Computed values

Br-decorated Ge dangling-bond defect (two Ge-Ge back bonds, one Ge-O back bond) close to the Ge(001)-GeO2 interface, 0.8 Å into the Ge from interface 1 by HSE06 hybrid DFT (remark: one site in one model; the site was built around H, so may be tight; a lower structure may be missing; not checked against measurements) -> binding energy Eb referenced to an isolated Br atom, positive for a bound state, with the defect charge unchanged at 0 1.84 eV, binding energy Eb with respect to a free Br atom (EF at the Ge VBM, Eb > 0 if bound) 1.84 eV, Br binding energy with respect to the isolated atom, Fermi energy at the centre of the Ge band gap (positive if binding is favourable) 1.76 eV, bromine binding energy referenced to the free atom for a Fermi level at the germanium conduction band edge (positive when bound) 1.43 eV
As dangling bond (backed by one Al, one Ga and one In) with added Br near the interface of Al2O3 on As-terminated In0.5Ga0.5As(001), 0.8 Å into the In0.5Ga0.5As from interface 2, the lower As-terminated (001) face of In0.5Ga0.5As against Al2O3 by r2SCAN meta-GGA (remark: one site in one model; the site was built around H, so may be tight; a lower structure may be missing; the passivant doesn't stay bonded at the defect; includes a wider rearrangement of the stack; the defect moves or rebonds away from this site; not checked against measurements) -> Br removal energy referenced to the free atom at EF = Ev + Eg of In0.5Ga0.5As (positive if bound) 2.44 eV